Relaxed structures from a DFT study of Cr on Si's site at the Si core of the basal 30° Shockley partial in SiC (P63mc)

They can include metastable forms and reference structures, such as a clean host or a free molecule. Learned potentials proposed many of the starting structures, and made any amorphous part.

The defect in the dipole's cell (C448CrSi447, charge +2, net moment 2 μB), relaxed in r2SCAN:
896
Lattice="19.1785 -20.1684 -0.681 18.2296 20.1684 0.7312 0 0 12.3107" pbc="T T T"
C 20.719 -0.309 0.034
Si 11.87 0.265 0.049
Si 17.15 0.313 0.042
C 15.402 -0.329 0.094
C 17.267 -17.957 0.176
Si 20.835 -17.332 0.187
C 20.885 -15.442 0.243
Si 19.107 -4.728 0.237
C 19.06 -2.832 0.169
C 24.434 -2.809 0.202
Si 15.495 -2.218 0.199
Si 20.822 -2.198 0.15
Si 26.206 -2.17 0.22
C 15.551 -15.433 0.273
Si 19.115 -14.808 0.252
C 19.14 -12.913 0.286
C 24.501 -12.928 0.312
Si 15.587 -12.283 0.32
Si 20.926 -12.291 0.289
C 15.593 -10.402 0.323
C 20.932 -10.398 0.303
Si 17.371 -9.77 0.302
Si 22.714 -9.767 0.325
C 17.363 -7.877 0.287
C 22.707 -7.863 0.323
Si 15.584 -7.258 0.3
Si 20.919 -7.246 0.289
C 15.565 -5.374 0.275
C 20.9 -5.352 0.252
Si 13.783 -4.754 0.313
Si 24.471 -4.71 0.288
C 13.746 -2.862 0.279
Si 10.251 -2.317 0.337
C 13.805 -12.9 0.358
C 10.258 -10.388 0.425
C 26.288 -10.407 0.385
Si 12.038 -9.769 0.374
Si 28.071 -9.776 0.449
C 12.034 -7.891 0.356
Si 10.253 -7.282 0.417
Si 26.285 -7.225 0.395
C 10.25 -5.412 0.421
C 26.281 -5.307 0.367
C 28.067 -7.859 0.474
Si 8.479 -4.782 0.495
Si 29.896 -4.708 0.534
C 8.487 -2.905 0.534
C 31.671 -5.35 0.587
C 29.934 -2.8 0.584
Si 4.997 -2.221 0.646
Si 8.666 0.248 0.591
C 3.217 -2.843 0.66
Si 31.753 -2.195 0.671
C 5.07 -0.327 0.745
C 31.874 -0.296 0.809
Si 3.323 0.312 0.771
Si 35.419 0.323 0.818
Si 30.153 0.36 0.873
C 3.423 2.202 0.868
Si 7.05 2.786 0.935
Si 33.745 2.851 0.944
C 8.847 2.114 0.988
C 30.202 2.251 1.005
C 7.09 4.684 0.994
Si 5.303 5.335 0.961
Si 7.112 7.855 1.04
Si 28.487 2.986 1.136
Si 10.698 5.294 1.122
Si 32.022 5.384 1.058
C 10.691 7.21 1.123
C 28.488 4.831 1.158
Si 26.707 5.433 1.241
C 26.708 7.303 1.233
Si 12.473 7.85 1.205
Si 28.486 7.913 1.17
C 12.465 9.752 1.214
Si 24.925 10.405 1.228
C 24.928 12.283 1.222
Si 12.473 12.918 1.242
C 24.999 2.307 1.309
C 12.499 4.683 1.259
C 23.179 4.761 1.329
Si 16.076 5.35 1.331
Si 21.397 5.381 1.349
C 16.053 7.247 1.284
C 21.383 7.27 1.312
Si 17.826 7.878 1.306
Si 23.15 7.905 1.287
C 17.817 9.767 1.292
C 23.149 9.78 1.266
Si 14.249 10.388 1.259
Si 19.595 10.402 1.292
C 14.252 12.291 1.277
C 19.602 12.295 1.297
Si 17.827 12.916 1.304
Si 23.158 12.912 1.268
C 17.85 14.806 1.333
C 23.173 14.793 1.298
Si 16.081 15.437 1.329
Si 21.409 15.433 1.333
C 14.343 2.19 1.427
C 19.71 2.218 1.441
Si 12.525 2.785 1.356
Si 17.917 2.839 1.436
Si 23.215 2.875 1.382
C 17.867 4.727 1.364
C 16.126 17.335 1.384
Si 17.921 17.964 1.406
Cr 25.194 0.347 1.494
C 17.996 19.859 1.481
C 18.07 -0.32 1.589
C 23.362 -0.293 1.568
Si 14.455 0.299 1.606
Si 19.814 0.324 1.555
C 19.928 -17.96 1.711
Si 18.168 -17.328 1.727
C 16.4 -2.845 1.738
C 21.745 -2.818 1.711
Si 18.155 -2.209 1.696
Si 23.522 -2.185 1.714
C 12.666 -0.351 1.697
C 18.213 -15.439 1.785
Si 16.449 -14.802 1.814
Si 21.793 -14.816 1.792
C 16.47 -12.912 1.849
C 21.818 -12.917 1.825
Si 18.253 -12.288 1.83
Si 23.607 -12.297 1.849
C 18.26 -10.401 1.839
Si 20.039 -9.768 1.839
C 14.696 -7.879 1.848
C 20.032 -7.871 1.829
Si 18.249 -7.252 1.82
C 18.229 -5.363 1.787
C 23.585 -5.338 1.83
Si 16.443 -4.738 1.797
Si 21.786 -4.72 1.785
C 27.204 -2.725 1.837
Si 12.83 -2.233 1.81
Si 12.926 -12.268 1.909
C 12.928 -10.396 1.904
C 23.61 -10.399 1.87
Si 14.704 -9.768 1.865
Si 25.394 -9.768 1.915
C 25.389 -7.853 1.923
Si 12.914 -7.263 1.883
Si 23.598 -7.238 1.867
C 12.896 -5.378 1.868
Si 11.114 -4.756 1.944
Si 27.192 -4.672 1.911
Si 9.364 -9.77 1.974
C 9.363 -7.897 1.961
Si 7.589 -7.272 2.021
Si 28.967 -7.235 2.029
C 7.598 -5.399 2.044
C 28.976 -5.322 2.043
C 11.069 -2.831 1.951
Si 5.838 -4.748 2.103
Si 32.583 -4.728 2.148
Si 7.665 -2.258 2.115
Si 29.046 -2.169 2.12
C 5.875 -2.855 2.16
C 32.629 -2.826 2.208
Si 2.346 -2.208 2.209
C 7.825 -0.367 2.194
Si 34.434 -2.203 2.251
C 2.414 -0.313 2.286
C 34.52 -0.307 2.346
Si 0.664 0.319 2.306
Si 6.024 0.287 2.274
C 29.26 -0.283 2.392
Si 32.775 0.332 2.371
Si 27.617 0.56 2.395
C 6.124 2.174 2.441
Si 4.343 2.819 2.425
C 32.848 2.22 2.477
Si 31.108 2.875 2.542
C 4.393 4.712 2.483
Si 9.781 2.725 2.619
C 9.792 4.644 2.625
C 31.126 4.755 2.603
Si 8.001 5.306 2.557
C 8.008 7.219 2.583
C 27.624 2.378 2.703
Si 29.375 5.43 2.685
C 29.376 7.299 2.701
Si 9.793 7.844 2.651
C 9.788 9.752 2.678
Si 11.57 10.387 2.743
Si 25.85 2.933 2.827
C 25.828 4.8 2.803
Si 13.395 5.328 2.8
Si 24.048 5.407 2.849
C 13.376 7.23 2.76
C 24.043 7.286 2.824
Si 15.154 7.865 2.811
Si 20.491 7.89 2.849
Si 25.815 7.912 2.778
C 15.144 9.759 2.805
C 20.485 9.773 2.83
C 25.815 9.78 2.759
Si 16.925 10.395 2.828
Si 22.26 10.407 2.81
C 11.57 12.298 2.767
C 16.931 12.292 2.839
C 22.267 12.293 2.81
Si 15.153 12.913 2.825
Si 20.494 12.917 2.837
C 11.608 2.135 2.898
C 22.361 2.236 2.946
C 15.192 4.714 2.87
C 20.528 4.739 2.901
Si 18.742 5.364 2.895
C 18.721 7.257 2.852
C 15.177 14.808 2.853
C 20.514 14.803 2.866
Si 18.748 15.436 2.881
C 18.79 17.331 2.936
C 17.041 2.207 2.983
Si 15.239 2.824 2.955
Si 20.573 2.853 2.965
C 15.41 -0.333 3.139
C 20.72 -0.308 3.12
Si 17.154 0.312 3.099
Si 22.465 0.347 3.076
C 19.061 -2.831 3.249
Si 20.824 -2.198 3.228
C 26.163 -0.285 3.201
C 17.268 -17.957 3.256
Si 20.836 -17.333 3.263
C 20.886 -15.443 3.32
Si 19.115 -14.808 3.329
C 15.566 -5.375 3.349
C 20.901 -5.352 3.33
Si 19.107 -4.728 3.315
C 13.746 -2.866 3.335
C 24.465 -2.792 3.286
Si 15.495 -2.221 3.264
Si 26.261 -2.162 3.341
Si 11.794 0.255 3.298
C 15.551 -15.434 3.352
C 13.805 -12.902 3.437
C 19.14 -12.913 3.364
C 24.499 -12.926 3.39
Si 15.588 -12.284 3.396
Si 20.926 -12.291 3.366
C 15.593 -10.402 3.398
C 20.932 -10.399 3.38
Si 12.038 -9.77 3.45
Si 17.371 -9.77 3.378
Si 22.714 -9.767 3.403
C 12.034 -7.891 3.433
C 17.363 -7.878 3.363
C 22.707 -7.864 3.401
Si 15.584 -7.259 3.377
Si 20.919 -7.246 3.367
C 26.286 -5.307 3.443
Si 13.784 -4.756 3.386
Si 24.482 -4.701 3.367
C 10.257 -10.389 3.505
C 26.288 -10.407 3.462
Si 28.072 -9.777 3.527
Si 10.253 -7.283 3.485
Si 26.286 -7.225 3.471
C 10.249 -5.415 3.492
C 28.069 -7.86 3.551
Si 8.476 -4.788 3.583
Si 29.896 -4.715 3.612
C 8.475 -2.916 3.645
Si 10.23 -2.315 3.598
C 31.672 -5.352 3.665
C 3.217 -2.843 3.731
C 29.935 -2.808 3.666
Si 4.999 -2.22 3.716
Si 31.753 -2.196 3.751
C 5.08 -0.326 3.788
Si 3.327 0.312 3.828
Si 8.594 0.262 3.84
C 31.867 -0.297 3.896
Si 35.421 0.322 3.901
Si 30.142 0.362 3.929
C 3.425 2.201 3.942
Si 7.036 2.801 4.02
Si 33.746 2.85 4.022
Si 5.3 5.34 4.039
C 8.812 2.138 4.085
C 30.216 2.243 4.086
C 7.082 4.694 4.073
Si 32.023 5.382 4.136
Si 7.112 7.854 4.117
C 10.219 -0.506 4.16
Si 28.506 2.955 4.201
C 28.487 4.808 4.242
Si 10.7 5.294 4.196
C 10.691 7.21 4.199
C 12.504 4.687 4.331
Si 26.711 5.426 4.32
C 26.709 7.297 4.311
Si 12.473 7.849 4.282
Si 28.487 7.912 4.25
C 12.465 9.752 4.291
C 23.149 9.779 4.344
Si 14.249 10.387 4.337
Si 24.925 10.405 4.305
C 24.929 12.284 4.299
Si 12.474 12.916 4.32
Si 23.158 12.913 4.344
C 25.001 2.267 4.404
Si 12.537 2.795 4.428
C 17.865 4.726 4.442
C 23.183 4.758 4.406
Si 16.074 5.349 4.409
Si 21.4 5.38 4.426
C 16.052 7.246 4.362
C 21.384 7.268 4.39
Si 17.826 7.878 4.383
Si 23.151 7.903 4.364
C 17.817 9.767 4.369
Si 19.595 10.402 4.37
C 14.253 12.291 4.355
C 19.602 12.294 4.375
Si 17.827 12.915 4.383
C 17.85 14.806 4.411
C 23.173 14.794 4.371
Si 16.081 15.436 4.408
Si 21.409 15.433 4.408
C 14.359 2.191 4.499
C 19.707 2.217 4.519
Si 17.913 2.837 4.514
Si 23.215 2.878 4.46
C 16.127 17.334 4.465
Si 17.922 17.963 4.485
C 23.391 -0.294 4.644
Si 19.803 0.324 4.633
Si 25.105 0.391 4.558
C 17.997 19.859 4.565
C 18.051 -0.319 4.668
Si 14.539 0.298 4.668
C 19.931 -17.961 4.789
Si 18.17 -17.328 4.805
C 16.389 -2.841 4.816
C 21.747 -2.819 4.786
Si 18.148 -2.208 4.773
Si 23.516 -2.188 4.786
C 12.85 -0.366 4.754
C 18.215 -15.44 4.863
Si 16.45 -14.802 4.892
Si 21.79 -14.812 4.87
C 16.47 -12.911 4.927
C 21.816 -12.915 4.903
Si 18.254 -12.288 4.908
Si 23.606 -12.298 4.927
C 18.259 -10.401 4.916
C 23.61 -10.399 4.948
Si 14.708 -9.774 4.943
Si 20.039 -9.768 4.917
C 14.706 -7.893 4.925
C 20.031 -7.871 4.906
Si 18.247 -7.252 4.897
Si 23.599 -7.237 4.943
C 12.929 -5.418 4.946
C 18.226 -5.362 4.864
C 23.587 -5.336 4.905
Si 16.438 -4.736 4.875
Si 21.786 -4.72 4.861
C 27.208 -2.76 4.935
Si 12.876 -2.26 4.883
Si 12.925 -12.27 4.987
C 12.928 -10.397 4.982
Si 25.394 -9.768 4.992
C 9.365 -7.889 5.04
C 25.389 -7.853 5
Si 12.931 -7.283 4.961
Si 11.155 -4.835 5.018
Si 27.192 -4.69 4.996
C 11.169 -3.007 5.021
Si 9.365 -9.766 5.052
Si 7.588 -7.274 5.1
Si 28.968 -7.24 5.108
C 7.59 -5.404 5.124
C 28.977 -5.329 5.123
Si 5.828 -4.754 5.181
Si 32.582 -4.729 5.226
C 5.842 -2.869 5.239
Si 7.602 -2.25 5.197
Si 29.029 -2.192 5.191
C 32.628 -2.827 5.287
Si 2.354 -2.208 5.287
Si 34.432 -2.204 5.33
C 7.614 -0.357 5.294
C 2.434 -0.313 5.363
C 29.173 -0.281 5.419
C 34.515 -0.307 5.427
Si 0.673 0.318 5.384
Si 5.928 0.303 5.365
Si 32.77 0.332 5.447
C 6.1 2.188 5.522
Si 4.333 2.831 5.505
C 32.848 2.219 5.557
Si 31.112 2.875 5.618
C 4.387 4.72 5.561
Si 8.003 5.307 5.634
Si 27.595 0.528 5.689
Si 9.8 2.738 5.686
C 9.797 4.651 5.701
C 31.126 4.752 5.682
C 8.008 7.219 5.661
Si 9.794 7.843 5.729
C 27.598 2.329 5.762
Si 29.374 5.421 5.762
C 13.375 7.228 5.839
C 29.375 7.291 5.779
C 9.788 9.752 5.756
C 25.816 9.781 5.836
Si 11.571 10.386 5.821
C 11.571 12.296 5.845
C 10.245 -0.515 5.9
Si 25.827 2.938 5.912
C 25.827 4.794 5.881
Si 13.393 5.324 5.881
Si 24.047 5.407 5.928
C 18.722 7.257 5.929
C 24.044 7.285 5.901
Si 15.153 7.864 5.889
Si 20.491 7.89 5.926
Si 25.816 7.911 5.855
C 15.143 9.759 5.883
C 20.485 9.773 5.907
Si 16.924 10.394 5.905
Si 22.26 10.407 5.887
C 16.93 12.292 5.917
C 22.268 12.294 5.887
Si 15.153 12.913 5.903
Si 20.495 12.918 5.914
C 15.176 14.808 5.932
C 20.516 14.804 5.944
C 11.639 2.154 5.958
C 22.363 2.232 6.021
Si 15.235 2.823 6.035
Si 20.573 2.852 6.041
C 15.191 4.713 5.951
C 20.529 4.738 5.977
Si 18.743 5.364 5.972
Si 18.749 15.437 5.959
C 18.794 17.332 6.015
C 17.038 2.207 6.065
C 15.399 -0.329 6.248
C 20.721 -0.31 6.189
C 26.063 -0.267 6.195
Si 11.87 0.265 6.204
Si 17.147 0.313 6.196
Si 22.461 0.342 6.151
C 17.267 -17.957 6.335
Si 20.835 -17.332 6.343
C 19.06 -2.832 6.323
Si 20.822 -2.2 6.303
C 15.552 -15.434 6.43
C 20.886 -15.442 6.398
Si 19.115 -14.808 6.408
C 19.14 -12.913 6.442
Si 20.926 -12.29 6.444
C 17.363 -7.878 6.442
Si 20.919 -7.246 6.444
C 15.565 -5.374 6.43
C 20.9 -5.352 6.406
Si 19.106 -4.729 6.391
Si 24.477 -4.706 6.445
C 13.745 -2.862 6.434
C 24.452 -2.796 6.363
Si 15.494 -2.218 6.353
Si 26.235 -2.174 6.404
C 13.806 -12.903 6.514
C 24.501 -12.929 6.468
Si 15.588 -12.284 6.475
C 15.592 -10.403 6.478
C 20.932 -10.398 6.458
C 26.288 -10.407 6.54
Si 12.037 -9.771 6.529
Si 17.37 -9.77 6.457
Si 22.714 -9.767 6.48
C 12.033 -7.891 6.511
C 22.707 -7.863 6.477
Si 15.583 -7.259 6.455
C 26.281 -5.314 6.524
Si 13.783 -4.754 6.469
Si 10.251 -2.317 6.493
C 10.257 -10.39 6.581
Si 28.072 -9.777 6.605
C 28.068 -7.861 6.63
Si 10.253 -7.282 6.572
Si 26.284 -7.23 6.551
C 10.25 -5.412 6.577
C 31.669 -5.35 6.743
Si 8.479 -4.782 6.65
Si 29.893 -4.713 6.69
C 8.487 -2.905 6.689
C 29.927 -2.798 6.742
Si 8.666 0.248 6.746
C 3.217 -2.844 6.815
Si 4.997 -2.221 6.802
Si 31.746 -2.199 6.827
C 5.071 -0.327 6.9
Si 3.324 0.312 6.926
C 31.838 -0.297 6.964
Si 35.418 0.322 6.978
Si 30.119 0.374 7.013
C 3.423 2.202 7.023
C 8.847 2.114 7.144
Si 7.05 2.786 7.091
Si 33.746 2.85 7.101
C 7.09 4.683 7.149
Si 5.303 5.335 7.116
C 30.205 2.244 7.16
Si 32.024 5.381 7.214
Si 7.112 7.854 7.195
Si 28.495 2.941 7.29
C 28.476 4.792 7.314
Si 10.698 5.294 7.277
C 10.691 7.21 7.278
Si 28.486 7.911 7.326
C 12.498 4.683 7.415
Si 26.704 5.425 7.399
C 16.053 7.247 7.44
C 26.709 7.295 7.388
Si 12.473 7.849 7.361
Si 23.151 7.903 7.442
C 12.465 9.752 7.369
C 17.817 9.767 7.447
C 23.149 9.779 7.421
Si 14.248 10.388 7.415
Si 19.595 10.402 7.447
Si 24.925 10.405 7.382
C 14.252 12.291 7.433
C 24.928 12.283 7.377
Si 12.473 12.917 7.398
Si 23.157 12.912 7.424
C 24.996 2.269 7.485
Si 12.524 2.785 7.512
Si 23.208 2.879 7.54
C 17.866 4.727 7.518
C 23.181 4.759 7.484
Si 16.076 5.351 7.486
Si 21.398 5.381 7.504
C 21.384 7.268 7.468
Si 17.826 7.878 7.461
C 19.602 12.295 7.453
Si 17.827 12.916 7.46
C 17.85 14.806 7.488
C 23.173 14.793 7.453
Si 16.08 15.436 7.485
Si 21.409 15.433 7.488
C 16.126 17.334 7.543
Si 25.087 0.394 7.65
C 14.343 2.19 7.582
C 19.708 2.217 7.594
Si 17.915 2.839 7.59
Si 17.921 17.963 7.563
C 17.995 19.859 7.64
C 18.064 -0.321 7.74
C 23.377 -0.294 7.716
Si 19.806 0.323 7.706
Si 18.152 -2.21 7.849
Si 14.454 0.299 7.761
C 19.928 -17.959 7.867
Si 18.169 -17.327 7.883
C 18.214 -15.439 7.94
Si 21.793 -14.816 7.947
C 18.228 -5.363 7.941
Si 21.783 -4.721 7.939
C 16.398 -2.845 7.892
C 21.74 -2.819 7.864
Si 23.507 -2.188 7.866
C 12.666 -0.351 7.853
Si 16.45 -14.801 7.97
C 16.471 -12.912 8.004
C 21.818 -12.917 7.981
Si 18.254 -12.288 7.986
Si 23.607 -12.298 8.004
C 18.26 -10.401 7.994
C 23.609 -10.399 8.025
Si 14.703 -9.769 8.02
Si 20.039 -9.768 7.994
C 14.695 -7.88 8.003
C 20.032 -7.871 7.983
Si 12.914 -7.263 8.039
Si 18.248 -7.252 7.974
Si 23.597 -7.238 8.021
C 12.896 -5.378 8.024
C 23.584 -5.336 7.983
Si 16.442 -4.738 7.951
C 27.192 -2.746 8.002
Si 12.83 -2.233 7.965
Si 12.925 -12.272 8.063
C 12.926 -10.398 8.059
Si 9.364 -9.769 8.129
Si 25.393 -9.769 8.07
C 9.362 -7.897 8.116
C 25.387 -7.855 8.079
Si 11.114 -4.756 8.099
Si 27.186 -4.686 8.071
C 11.069 -2.831 8.107
Si 7.589 -7.272 8.176
Si 28.967 -7.237 8.186
C 7.598 -5.399 8.199
C 28.973 -5.322 8.201
Si 5.838 -4.748 8.258
Si 32.581 -4.726 8.304
C 5.875 -2.855 8.316
Si 7.665 -2.258 8.271
Si 29.017 -2.188 8.273
C 7.826 -0.367 8.349
C 32.623 -2.823 8.364
Si 2.347 -2.208 8.365
Si 34.429 -2.203 8.406
C 2.415 -0.313 8.442
Si 6.025 0.287 8.429
C 29.147 -0.273 8.502
C 34.503 -0.305 8.501
Si 0.665 0.319 8.461
Si 32.752 0.335 8.526
C 6.124 2.174 8.597
C 32.841 2.22 8.633
Si 4.344 2.819 8.58
C 4.393 4.712 8.639
Si 31.104 2.875 8.704
Si 8.001 5.306 8.713
C 8.008 7.219 8.739
Si 9.781 2.725 8.774
C 9.792 4.644 8.78
C 31.123 4.752 8.757
Si 29.37 5.418 8.84
Si 9.793 7.844 8.807
C 9.788 9.752 8.834
Si 27.596 0.541 8.893
C 27.591 2.336 8.857
C 13.376 7.23 8.915
C 29.373 7.289 8.852
Si 25.815 7.912 8.933
C 25.815 9.78 8.913
Si 11.57 10.386 8.899
C 11.569 12.298 8.923
Si 25.818 2.941 8.999
C 15.192 4.714 9.026
C 25.824 4.797 8.959
Si 13.395 5.328 8.956
Si 18.742 5.365 9.05
Si 24.045 5.409 9.007
C 18.721 7.257 9.007
C 24.043 7.287 8.979
Si 15.154 7.866 8.966
Si 20.49 7.89 9.004
C 15.143 9.76 8.96
C 20.485 9.773 8.985
Si 16.924 10.395 8.983
Si 22.26 10.407 8.965
C 16.93 12.293 8.994
C 22.267 12.293 8.965
Si 15.152 12.914 8.981
Si 20.494 12.917 8.992
C 15.174 14.809 9.009
C 20.515 14.803 9.021
Si 18.748 15.436 9.037
C 11.608 2.135 9.053
C 17.041 2.207 9.138
C 22.356 2.233 9.098
Si 15.239 2.824 9.11
Si 20.569 2.853 9.119
C 20.527 4.739 9.055
C 18.791 17.331 9.092
C 26.034 -0.267 9.228
Si 22.441 0.341 9.225
C 15.409 -0.334 9.294
C 20.706 -0.311 9.262
Si 17.152 0.312 9.254
C 17.266 -17.956 9.41
Si 20.837 -17.333 9.418
C 19.056 -2.833 9.403
C 24.445 -2.795 9.441
Si 15.495 -2.222 9.419
Si 20.816 -2.201 9.382
C 15.55 -15.433 9.506
C 20.887 -15.443 9.476
Si 19.115 -14.808 9.485
C 19.14 -12.913 9.519
C 24.499 -12.926 9.545
Si 20.926 -12.291 9.521
C 20.932 -10.399 9.535
Si 17.371 -9.77 9.534
C 17.364 -7.878 9.518
Si 15.584 -7.259 9.533
Si 20.918 -7.247 9.522
C 15.566 -5.375 9.505
C 20.899 -5.353 9.484
Si 13.784 -4.756 9.541
Si 19.105 -4.729 9.47
Si 24.474 -4.705 9.524
C 13.746 -2.866 9.491
Si 26.225 -2.166 9.479
Si 11.794 0.255 9.453
C 13.805 -12.901 9.59
Si 15.587 -12.283 9.551
C 15.593 -10.402 9.553
C 26.288 -10.407 9.618
Si 12.038 -9.77 9.605
Si 22.714 -9.768 9.558
C 12.034 -7.891 9.588
C 22.706 -7.864 9.555
Si 10.253 -7.283 9.64
Si 26.283 -7.228 9.628
C 10.249 -5.415 9.647
C 26.279 -5.312 9.6
C 10.257 -10.388 9.658
Si 28.071 -9.777 9.683
C 28.067 -7.86 9.707
Si 8.476 -4.788 9.739
C 31.667 -5.346 9.82
Si 29.89 -4.706 9.77
C 8.475 -2.916 9.8
C 29.92 -2.788 9.823
Si 10.23 -2.315 9.754
C 3.218 -2.843 9.887
Si 4.999 -2.22 9.871
Si 31.74 -2.195 9.906
C 5.08 -0.326 9.943
C 31.824 -0.292 10.046
Si 3.328 0.312 9.983
Si 8.594 0.262 9.995
Si 35.418 0.323 10.052
Si 30.097 0.381 10.138
C 3.426 2.202 10.098
C 8.812 2.138 10.24
C 30.196 2.253 10.242
Si 7.036 2.801 10.176
Si 33.744 2.851 10.178
C 7.082 4.694 10.228
Si 5.3 5.34 10.195
C 10.22 -0.506 10.316
Si 32.022 5.383 10.291
Si 7.112 7.854 10.273
Si 28.48 2.952 10.393
C 28.478 4.805 10.391
Si 10.7 5.294 10.351
C 10.691 7.21 10.355
Si 12.473 7.849 10.438
Si 28.486 7.914 10.401
C 12.465 9.752 10.447
C 12.504 4.687 10.486
Si 26.706 5.434 10.476
C 16.052 7.246 10.517
C 21.383 7.269 10.545
C 26.709 7.302 10.464
Si 17.826 7.878 10.539
Si 23.15 7.905 10.52
C 17.817 9.767 10.525
C 23.149 9.78 10.498
Si 14.248 10.388 10.492
Si 19.595 10.402 10.525
Si 24.925 10.406 10.46
C 14.251 12.293 10.51
C 19.602 12.295 10.531
C 24.929 12.284 10.454
Si 12.472 12.919 10.476
Si 17.827 12.916 10.538
Si 23.158 12.913 10.499
C 23.173 14.794 10.526
C 24.988 2.266 10.556
Si 12.538 2.795 10.583
Si 23.208 2.88 10.617
C 17.865 4.726 10.597
C 23.179 4.761 10.561
Si 16.074 5.349 10.564
Si 21.397 5.381 10.582
C 17.85 14.806 10.566
Si 16.081 15.437 10.562
Si 21.409 15.433 10.563
C 16.127 17.335 10.618
Si 17.921 17.964 10.639
Si 25.057 0.382 10.702
C 14.36 2.191 10.655
C 19.706 2.217 10.673
Si 17.913 2.837 10.669
C 17.994 19.859 10.717
C 18.05 -0.319 10.823
C 23.345 -0.291 10.771
Si 14.54 0.298 10.824
Si 19.802 0.323 10.787
C 19.931 -17.96 10.943
C 21.736 -2.822 10.94
Si 18.147 -2.209 10.929
Si 23.498 -2.182 10.94
C 12.851 -0.366 10.91
Si 18.17 -17.328 10.959
C 18.214 -15.439 11.017
Si 16.449 -14.801 11.047
Si 21.79 -14.812 11.026
C 18.225 -5.362 11.02
Si 16.438 -4.736 11.03
Si 21.782 -4.721 11.017
C 16.389 -2.841 10.972
Si 12.876 -2.26 11.039
C 16.469 -12.91 11.082
C 21.816 -12.915 11.059
Si 12.925 -12.268 11.141
Si 18.253 -12.288 11.063
Si 23.606 -12.298 11.083
C 12.928 -10.395 11.137
C 18.259 -10.4 11.072
C 23.609 -10.399 11.103
Si 14.709 -9.773 11.098
Si 20.039 -9.768 11.072
Si 25.393 -9.768 11.148
C 14.707 -7.892 11.081
C 20.031 -7.871 11.062
Si 12.931 -7.283 11.116
Si 18.247 -7.252 11.053
Si 23.597 -7.24 11.098
C 12.93 -5.417 11.101
C 23.582 -5.34 11.059
Si 27.189 -4.684 11.146
C 27.198 -2.75 11.069
Si 9.366 -9.765 11.207
C 9.365 -7.889 11.195
C 25.388 -7.854 11.157
Si 11.155 -4.835 11.174
C 11.17 -3.007 11.176
Si 7.588 -7.274 11.255
Si 28.967 -7.236 11.263
C 7.59 -5.404 11.279
C 28.975 -5.324 11.278
Si 5.828 -4.754 11.336
Si 32.582 -4.726 11.38
C 5.842 -2.869 11.395
C 32.627 -2.824 11.437
Si 7.602 -2.25 11.353
Si 2.354 -2.208 11.442
Si 29.017 -2.161 11.364
C 7.614 -0.357 11.449
Si 34.431 -2.203 11.481
C 2.433 -0.313 11.517
Si 0.673 0.318 11.537
Si 5.928 0.303 11.52
C 29.144 -0.255 11.637
C 34.512 -0.305 11.572
Si 32.766 0.336 11.6
C 6.1 2.188 11.677
C 32.843 2.223 11.708
Si 4.333 2.831 11.66
C 4.387 4.72 11.717
Si 9.8 2.738 11.842
Si 31.104 2.879 11.782
C 31.124 4.757 11.834
Si 8.003 5.307 11.79
C 8.009 7.219 11.817
C 27.587 2.376 11.93
C 9.797 4.651 11.857
Si 29.373 5.43 11.914
C 29.375 7.298 11.928
Si 9.794 7.843 11.885
C 9.788 9.752 11.911
C 25.823 4.812 12.03
Si 13.393 5.324 12.037
C 13.375 7.228 11.994
Si 15.153 7.865 12.044
Si 25.815 7.914 12.01
C 15.143 9.759 12.038
C 25.816 9.783 11.991
Si 11.57 10.387 11.976
Si 22.261 10.408 12.043
C 11.57 12.298 12
C 22.268 12.295 12.043
C 10.245 -0.515 12.055
C 25.983 -0.319 12.149
C 11.639 2.154 12.113
Si 25.831 2.952 12.057
C 15.191 4.713 12.107
C 20.527 4.74 12.133
Si 18.742 5.365 12.127
Si 24.044 5.412 12.084
C 18.721 7.258 12.085
C 24.041 7.29 12.056
Si 20.49 7.89 12.081
C 20.485 9.774 12.063
Si 16.924 10.395 12.061
C 16.93 12.292 12.072
Si 15.152 12.914 12.059
Si 20.495 12.918 12.07
C 15.175 14.809 12.086
C 20.516 14.804 12.099
Si 18.749 15.437 12.114
C 17.039 2.207 12.221
C 22.357 2.236 12.176
Si 15.236 2.823 12.191
Si 20.572 2.853 12.197
C 18.794 17.332 12.169
Si 22.465 0.349 12.302
Si 27.567 0.56 12.261
